HSE06 gives the Al–Cr complex (Al_Si–Cr_i) in Si-I (charge 0, spin 5/2, about C3v symmetry, nucleus: Cr with 9 Si at 2.50 to 2.77 Å and 1 Al at 2.51 Å, part of the defect and with the most spin) (remark: not checked against measurements) an eQV_zz/h at the ⁵³Cr nucleus of 1.80 MHz and an asymmetry of the EFG tensor of 0.00.